Relaxed structures from a DFT study of interstitial As at the 30° Shockley partial in Si (Fd-3m)

They can include metastable forms and reference structures, such as a clean host or a free molecule. Learned potentials proposed many of the starting structures, and made any amorphous part.

The defect in the perfect supercell (AsSi576, charge +1), relaxed in r2SCAN:
577
Lattice="20.0042 -18.8602 0 20.0042 18.8602 0 0 0 15.3993" pbc="T T T"
Si 20.018 -16.499 0.001
Si 22.238 -15.72 0.001
Si 22.229 -13.363 0
Si 15.565 -13.349 0.001
Si 17.789 -12.569 -0.001
Si 24.449 -12.585 0
Si 17.781 -10.214 -0.001
Si 24.439 -10.228 0.001
Si 26.66 -9.453 0.001
Si 13.335 -9.434 -0.002
Si 20.004 -9.432 -0.001
Si 19.999 -7.076 -0.001
Si 26.654 -7.095 0.001
Si 22.221 -6.292 -0.001
Si 28.88 -6.324 0
Si 28.776 -3.958 0.039
Si 22.212 -3.935 -0.002
Si 35.59 -3.926 0.023
Si 4.45 -3.151 -0.002
Si 17.776 -3.149 -0.002
Si 24.431 -3.148 0.001
Si 4.452 -0.795 -0.001
Si 24.443 -0.791 0
Si 37.821 -0.774 0.009
Si 0.03 0.003 0.006
Si 6.673 -0.011 -0.001
Si 20.002 -0.005 -0.002
Si 26.665 -0.002 0.005
Si 6.67 2.345 -0.001
Si 26.671 2.355 -0.001
Si 33.356 2.377 -0.001
Si 8.893 3.128 0
Si 22.226 3.138 -0.002
Si 28.893 3.141 0.002
Si 35.582 3.158 0
Si 8.888 5.483 0
Si 15.561 5.49 -0.001
Si 28.896 5.498 -0.001
Si 11.114 6.261 0.003
Si 31.118 6.283 -0.001
Si 11.105 8.615 0.003
Si 13.334 9.394 0.003
Si 13.364 11.752 0.037
Si 22.232 14.925 -0.001
Si 17.806 15.725 0.004
Si 30.971 -3.131 0.164
Si 18.902 -15.717 1.925
Si 18.895 -13.36 1.925
Si 25.561 -13.369 1.925
Si 14.449 -12.572 1.925
Si 21.117 -12.579 1.925
Si 14.446 -10.217 1.924
Si 21.11 -10.222 1.925
Si 27.777 -10.232 1.925
Si 16.669 -9.432 1.924
Si 23.331 -9.44 1.926
Si 10.001 -7.079 1.923
Si 16.667 -7.076 1.924
Si 23.326 -7.083 1.925
Si 29.991 -7.095 1.928
Si 12.223 -6.293 1.923
Si 18.889 -6.291 1.924
Si 25.547 -6.3 1.927
Si 32.217 -6.32 1.934
Si 32.257 -3.967 1.946
Si 5.56 -3.938 1.924
Si 12.223 -3.937 1.923
Si 18.885 -3.935 1.923
Si 25.509 -3.943 1.939
Si 7.781 -3.152 1.923
Si 14.444 -3.151 1.922
Si 21.106 -3.148 1.925
Si 34.462 -3.134 1.927
Si 1.13 -0.789 1.93
Si 7.784 -0.796 1.924
Si 14.448 -0.794 1.923
Si 21.112 -0.791 1.924
Si 27.783 -0.789 1.924
Si 34.47 -0.777 1.93
Si 3.349 -0.005 1.927
Si 10.005 -0.011 1.924
Si 16.67 -0.007 1.923
Si 23.334 -0.004 1.926
Si 30.014 -0.008 1.923
Si 36.694 0.004 1.926
Si 10.004 2.345 1.924
Si 16.672 2.349 1.923
Si 3.342 2.352 1.926
Si 23.337 2.353 1.924
Si 30.011 2.354 1.921
Si 36.683 2.361 1.926
Si 5.563 3.135 1.925
Si 12.227 3.128 1.925
Si 18.893 3.138 1.923
Si 25.559 3.139 1.925
Si 32.233 3.144 1.925
Si 12.227 5.483 1.927
Si 18.894 5.495 1.923
Si 25.561 5.496 1.923
Si 32.231 5.501 1.923
Si 7.779 6.272 1.925
Si 14.449 6.268 1.925
Si 21.116 6.281 1.923
Si 27.783 6.281 1.924
Si 14.451 8.624 1.929
Si 21.116 8.638 1.923
Si 27.784 8.638 1.923
Si 9.996 9.409 1.925
Si 16.669 9.425 1.921
Si 23.339 9.424 1.923
Si 30.006 9.424 1.923
Si 16.676 11.785 1.923
Si 23.34 11.781 1.923
Si 18.899 12.572 1.923
Si 25.562 12.565 1.923
Si 18.908 14.931 1.929
Si 21.13 15.714 1.927
Si 27.714 -3.146 1.965
Si 20.01 -16.506 3.849
Si 22.233 -15.722 3.849
Si 15.56 -13.361 3.849
Si 22.228 -13.365 3.849
Si 17.782 -12.577 3.849
Si 24.45 -12.582 3.849
Si 11.112 -10.22 3.848
Si 17.778 -10.22 3.849
Si 24.445 -10.225 3.849
Si 13.334 -9.434 3.849
Si 20 -9.436 3.849
Si 26.667 -9.442 3.849
Si 13.333 -7.078 3.848
Si 19.997 -7.08 3.849
Si 26.662 -7.085 3.85
Si 8.891 -6.294 3.848
Si 15.555 -6.292 3.848
Si 22.218 -6.294 3.85
Si 8.892 -3.938 3.848
Si 15.553 -3.936 3.847
Si 28.88 -3.943 3.85
Si 4.453 -3.15 3.85
Si 11.114 -3.152 3.848
Si 17.773 -3.149 3.847
Si 31.103 -3.148 3.848
Si 11.116 -0.796 3.848
Si 17.78 -0.792 3.848
Si 24.447 -0.791 3.849
Si 31.122 -0.79 3.847
Si 0.011 -0.003 3.85
Si 6.676 -0.008 3.85
Si 13.338 -0.01 3.848
Si 20.001 -0.004 3.849
Si 26.671 -0.002 3.849
Si 33.344 0.001 3.85
Si 6.673 2.348 3.849
Si 13.339 2.346 3.849
Si 20.004 2.353 3.848
Si 26.672 2.354 3.849
Si 33.344 2.357 3.849
Si 8.895 3.132 3.849
Si 15.561 3.132 3.849
Si 22.226 3.139 3.848
Si 28.897 3.136 3.849
Si 35.567 3.142 3.849
Si 8.892 5.489 3.849
Si 15.562 5.488 3.85
Si 22.227 5.496 3.848
Si 28.897 5.495 3.848
Si 11.114 6.272 3.849
Si 17.782 6.281 3.847
Si 24.449 6.281 3.848
Si 31.118 6.283 3.849
Si 11.112 8.629 3.85
Si 17.782 8.639 3.847
Si 24.45 8.638 3.848
Si 13.335 9.413 3.85
Si 20.005 9.425 3.847
Si 26.672 9.423 3.848
Si 20.007 11.783 3.848
Si 26.673 11.78 3.848
Si 15.56 12.568 3.847
Si 22.23 12.568 3.848
Si 17.787 15.715 3.848
Si 28.884 -6.299 3.851
Si 22.203 -3.937 3.855
Si 35.567 -3.935 3.852
Si 24.419 -3.149 3.862
Si 4.456 -0.793 3.851
Si 37.797 -0.788 3.851
Si 13.341 11.77 3.854
Si 22.235 14.924 3.851
Si 18.898 -15.72 5.773
Si 18.894 -13.363 5.773
Si 25.561 -13.368 5.773
Si 14.447 -12.577 5.773
Si 21.116 -12.579 5.773
Si 14.445 -10.22 5.773
Si 21.112 -10.223 5.773
Si 27.78 -10.228 5.773
Si 16.667 -9.435 5.773
Si 23.334 -9.438 5.773
Si 10.001 -7.079 5.773
Si 16.665 -7.079 5.773
Si 23.329 -7.081 5.773
Si 30.001 -7.086 5.773
Si 12.223 -6.293 5.773
Si 18.886 -6.293 5.773
Si 25.551 -6.296 5.773
Si 32.224 -6.3 5.772
Si 5.563 -3.938 5.773
Si 12.223 -3.937 5.773
Si 18.876 -3.936 5.773
Si 25.55 -3.939 5.773
Si 32.227 -3.942 5.772
Si 7.784 -3.152 5.773
Si 14.445 -3.151 5.773
Si 27.775 -3.151 5.773
Si 21.092 -3.148 5.773
Si 34.449 -3.145 5.772
Si 1.121 -0.791 5.773
Si 7.787 -0.795 5.773
Si 14.448 -0.795 5.773
Si 21.112 -0.79 5.773
Si 27.784 -0.793 5.773
Si 34.458 -0.788 5.773
Si 3.343 -0.006 5.773
Si 10.008 -0.01 5.773
Si 16.67 -0.008 5.773
Si 23.336 -0.003 5.773
Si 30.008 -0.009 5.774
Si 36.681 -0.001 5.773
Si 10.006 2.347 5.773
Si 16.672 2.348 5.773
Si 30.01 2.349 5.773
Si 3.339 2.351 5.773
Si 23.337 2.354 5.773
Si 36.679 2.356 5.773
Si 5.561 3.135 5.773
Si 12.228 3.132 5.773
Si 18.893 3.139 5.773
Si 25.56 3.14 5.773
Si 32.23 3.141 5.773
Si 12.227 5.489 5.773
Si 18.893 5.496 5.773
Si 25.561 5.497 5.773
Si 32.229 5.498 5.773
Si 7.78 6.275 5.773
Si 14.449 6.273 5.773
Si 21.116 6.282 5.773
Si 27.784 6.279 5.773
Si 14.451 8.63 5.772
Si 21.116 8.639 5.772
Si 27.784 8.637 5.773
Si 9.998 9.416 5.773
Si 16.67 9.423 5.772
Si 23.338 9.424 5.773
Si 30.005 9.424 5.773
Si 16.672 11.781 5.772
Si 23.341 11.781 5.773
Si 18.895 12.569 5.772
Si 25.563 12.566 5.773
Si 18.897 14.926 5.772
Si 21.121 15.712 5.773
Si 20.01 -16.506 7.696
Si 22.233 -15.722 7.697
Si 15.56 -13.361 7.697
Si 22.228 -13.365 7.697
Si 17.782 -12.577 7.697
Si 24.45 -12.582 7.697
Si 11.112 -10.221 7.698
Si 17.778 -10.22 7.697
Si 24.445 -10.225 7.697
Si 13.334 -9.434 7.697
Si 20 -9.436 7.697
Si 26.668 -9.442 7.697
Si 13.333 -7.078 7.698
Si 19.997 -7.08 7.697
Si 26.662 -7.085 7.696
Si 8.891 -6.294 7.698
Si 15.555 -6.292 7.698
Si 22.218 -6.294 7.696
Si 28.885 -6.299 7.694
Si 8.892 -3.938 7.698
Si 15.553 -3.936 7.699
Si 22.204 -3.937 7.691
Si 28.88 -3.942 7.696
Si 35.568 -3.935 7.692
Si 4.453 -3.15 7.696
Si 11.114 -3.152 7.698
Si 17.773 -3.149 7.699
Si 24.419 -3.148 7.684
Si 31.104 -3.148 7.697
Si 4.456 -0.793 7.695
Si 11.116 -0.796 7.698
Si 17.78 -0.793 7.698
Si 24.447 -0.791 7.697
Si 31.123 -0.79 7.7
Si 37.797 -0.788 7.694
Si 0.011 -0.003 7.696
Si 6.676 -0.008 7.696
Si 13.338 -0.01 7.697
Si 20.001 -0.004 7.697
Si 26.672 -0.002 7.697
Si 33.344 0.001 7.696
Si 6.673 2.348 7.696
Si 13.339 2.346 7.697
Si 20.004 2.353 7.698
Si 26.672 2.354 7.697
Si 33.344 2.357 7.697
Si 8.895 3.132 7.697
Si 15.561 3.132 7.697
Si 22.226 3.139 7.698
Si 28.897 3.135 7.698
Si 35.567 3.142 7.697
Si 8.892 5.489 7.697
Si 15.562 5.488 7.696
Si 22.227 5.496 7.698
Si 28.897 5.494 7.699
Si 11.114 6.272 7.697
Si 17.782 6.281 7.698
Si 24.449 6.281 7.698
Si 31.118 6.283 7.697
Si 11.112 8.629 7.696
Si 17.782 8.639 7.698
Si 24.45 8.638 7.698
Si 13.335 9.412 7.695
Si 20.005 9.425 7.698
Si 26.672 9.423 7.697
Si 13.341 11.769 7.689
Si 20.007 11.782 7.697
Si 26.673 11.78 7.698
Si 15.56 12.568 7.698
Si 22.23 12.568 7.697
Si 22.236 14.925 7.694
Si 17.787 15.715 7.696
Si 18.902 -15.717 9.621
Si 18.895 -13.36 9.621
Si 25.561 -13.369 9.621
Si 14.449 -12.572 9.621
Si 21.117 -12.579 9.621
Si 14.446 -10.217 9.621
Si 21.11 -10.222 9.621
Si 27.777 -10.232 9.621
Si 16.669 -9.432 9.622
Si 23.331 -9.44 9.62
Si 10.001 -7.079 9.623
Si 16.667 -7.076 9.622
Si 23.326 -7.083 9.621
Si 29.991 -7.095 9.617
Si 12.223 -6.293 9.623
Si 18.889 -6.291 9.622
Si 25.547 -6.3 9.619
Si 32.218 -6.321 9.61
Si 32.258 -3.969 9.598
Si 5.559 -3.938 9.622
Si 12.223 -3.937 9.623
Si 18.885 -3.935 9.622
Si 25.509 -3.943 9.607
Si 7.782 -3.152 9.623
Si 14.444 -3.151 9.624
Si 21.106 -3.148 9.621
Si 27.714 -3.146 9.581
Si 34.464 -3.134 9.617
Si 1.13 -0.788 9.616
Si 7.783 -0.796 9.622
Si 14.448 -0.794 9.623
Si 21.112 -0.791 9.622
Si 27.784 -0.789 9.623
Si 34.47 -0.776 9.615
Si 3.349 -0.005 9.619
Si 10.005 -0.011 9.622
Si 16.67 -0.007 9.623
Si 23.334 -0.004 9.621
Si 30.017 -0.011 9.626
Si 36.694 0.004 9.619
Si 10.004 2.345 9.621
Si 16.672 2.349 9.623
Si 3.342 2.352 9.62
Si 23.337 2.353 9.622
Si 30.012 2.352 9.626
Si 36.683 2.361 9.62
Si 5.563 3.135 9.621
Si 12.227 3.128 9.621
Si 18.893 3.138 9.623
Si 25.559 3.139 9.622
Si 32.233 3.144 9.621
Si 12.227 5.483 9.619
Si 18.894 5.495 9.623
Si 25.561 5.496 9.623
Si 32.231 5.501 9.622
Si 7.779 6.272 9.621
Si 14.449 6.268 9.62
Si 21.116 6.281 9.623
Si 27.784 6.281 9.622
Si 14.451 8.624 9.616
Si 21.116 8.638 9.622
Si 27.784 8.638 9.622
Si 9.996 9.409 9.62
Si 16.669 9.424 9.624
Si 23.339 9.424 9.623
Si 30.006 9.424 9.623
Si 16.676 11.785 9.621
Si 23.34 11.781 9.622
Si 18.899 12.572 9.622
Si 25.562 12.566 9.622
Si 18.91 14.931 9.616
Si 21.131 15.715 9.618
Si 30.971 -3.136 11.38
Si 20.018 -16.498 11.544
Si 22.238 -15.72 11.545
Si 22.229 -13.363 11.546
Si 15.565 -13.349 11.545
Si 17.789 -12.568 11.547
Si 24.449 -12.585 11.546
Si 11.113 -10.22 11.547
Si 17.782 -10.214 11.546
Si 24.439 -10.228 11.545
Si 26.66 -9.453 11.545
Si 13.335 -9.434 11.547
Si 20.004 -9.432 11.547
Si 13.334 -7.078 11.548
Si 20 -7.076 11.547
Si 26.654 -7.095 11.545
Si 8.891 -6.294 11.548
Si 15.556 -6.292 11.548
Si 22.221 -6.292 11.547
Si 28.879 -6.324 11.546
Si 28.774 -3.958 11.506
Si 8.891 -3.937 11.548
Si 15.555 -3.936 11.548
Si 22.212 -3.935 11.547
Si 35.593 -3.927 11.519
Si 4.45 -3.151 11.547
Si 11.113 -3.152 11.548
Si 17.776 -3.149 11.547
Si 24.431 -3.147 11.545
Si 4.452 -0.794 11.547
Si 11.115 -0.795 11.547
Si 17.781 -0.793 11.548
Si 24.443 -0.791 11.546
Si 37.821 -0.774 11.537
Si 0.03 0.003 11.54
Si 6.673 -0.011 11.547
Si 13.338 -0.01 11.548
Si 20.002 -0.005 11.548
Si 26.666 -0.002 11.542
Si 6.67 2.345 11.547
Si 13.338 2.347 11.547
Si 20.004 2.352 11.547
Si 26.671 2.355 11.547
Si 33.356 2.378 11.547
Si 8.893 3.128 11.546
Si 15.56 3.133 11.548
Si 22.226 3.138 11.547
Si 28.893 3.141 11.545
Si 35.582 3.158 11.546
Si 8.888 5.483 11.546
Si 15.561 5.49 11.547
Si 22.227 5.495 11.548
Si 28.896 5.498 11.547
Si 11.114 6.261 11.543
Si 17.782 6.279 11.548
Si 24.45 6.281 11.548
Si 31.118 6.283 11.547
Si 11.105 8.615 11.543
Si 17.783 8.637 11.547
Si 24.45 8.638 11.547
Si 13.334 9.394 11.543
Si 20.005 9.424 11.547
Si 26.672 9.423 11.547
Si 13.365 11.752 11.507
Si 20.008 11.782 11.546
Si 26.673 11.78 11.547
Si 22.23 12.568 11.547
Si 22.232 14.925 11.547
Si 17.808 15.725 11.54
Si 31.17 -0.777 11.591
Si 33.404 0.023 11.555
Si 15.571 12.574 11.552
Si 18.941 -15.673 13.473
Si 25.546 -13.388 13.473
Si 18.916 -13.329 13.473
Si 14.45 -12.573 13.473
Si 21.134 -12.559 13.473
Si 27.739 -10.274 13.472
Si 14.447 -10.217 13.473
Si 21.12 -10.208 13.473
Si 16.67 -9.433 13.473
Si 23.34 -9.431 13.473
Si 29.952 -7.202 13.472
Si 10.001 -7.079 13.473
Si 16.667 -7.077 13.473
Si 23.333 -7.075 13.473
Si 32.224 -6.562 13.471
Si 12.223 -6.293 13.473
Si 18.889 -6.292 13.473
Si 25.555 -6.295 13.473
As 31.2 -4.436 13.472
Si 5.559 -3.937 13.473
Si 12.223 -3.936 13.473
Si 18.885 -3.935 13.473
Si 25.536 -3.936 13.473
Si 7.781 -3.152 13.473
Si 14.445 -3.151 13.473
Si 21.105 -3.148 13.473
Si 27.751 -3.137 13.473
Si 34.673 -3.011 13.469
Si 32.438 -2.378 13.468
Si 1.121 -0.792 13.472
Si 7.783 -0.795 13.473
Si 14.448 -0.794 13.473
Si 21.112 -0.791 13.473
Si 27.767 -0.781 13.473
Si 34.631 -0.658 13.473
Si 3.342 -0.011 13.473
Si 10.005 -0.01 13.473
Si 16.67 -0.008 13.473
Si 23.335 -0.005 13.473
Si 29.987 0.012 13.474
Si 36.814 0.109 13.473
Si 3.333 2.344 13.473
Si 10.004 2.346 13.473
Si 16.671 2.349 13.473
Si 23.337 2.353 13.473
Si 30.005 2.367 13.473
Si 36.73 2.437 13.473
Si 5.554 3.121 13.473
Si 12.226 3.13 13.473
Si 18.893 3.137 13.473
Si 25.56 3.138 13.473
Si 32.234 3.145 13.473
Si 12.225 5.486 13.473
Si 18.894 5.495 13.473
Si 25.561 5.496 13.473
Si 32.231 5.502 13.473
Si 7.761 6.242 13.473
Si 14.448 6.271 13.473
Si 21.116 6.281 13.473
Si 27.784 6.28 13.473
Si 14.451 8.628 13.472
Si 21.116 8.638 13.472
Si 27.784 8.638 13.473
Si 9.954 9.325 13.472
Si 16.671 9.421 13.472
Si 23.339 9.424 13.472
Si 30.006 9.424 13.473
Si 16.679 11.779 13.472
Si 23.34 11.781 13.472
Si 18.899 12.57 13.472
Si 25.563 12.566 13.472
Si 18.899 14.927 13.472
Si 21.122 15.712 13.472
Si 11.113 -10.22 15.397
Si 13.334 -7.078 15.397
Si 8.891 -6.294 15.397
Si 15.556 -6.292 15.398
Si 8.891 -3.937 15.397
Si 15.555 -3.936 15.398
Si 11.113 -3.152 15.397
Si 11.115 -0.795 15.397
Si 17.781 -0.793 15.397
Si 31.167 -0.774 15.36
Si 13.337 -0.01 15.397
Si 33.402 0.022 15.39
Si 13.338 2.347 15.398
Si 20.004 2.352 15.398
Si 15.56 3.133 15.397
Si 22.227 5.495 15.397
Si 17.782 6.279 15.397
Si 24.45 6.281 15.398
Si 17.783 8.637 15.398
Si 24.45 8.638 15.397
Si 20.005 9.424 15.397
Si 26.672 9.423 15.398
Si 20.008 11.782 15.398
Si 26.673 11.78 15.397
Si 15.571 12.575 15.391
Si 22.23 12.568 15.397
